{"formula": "alpha-quartz silicon dioxide", "sg": "P3221, #154", "xc": "PW91", "relative energy vs. the P41212 polymorph [meV atom⁻¹]": 8.97}